First-principles data

indium gallium zinc oxide (R3m, No. 160), substitutional vanadium on the indium site, ordered model, charge +2; r2SCAN; off-center displacement of V: 0.25 angstrom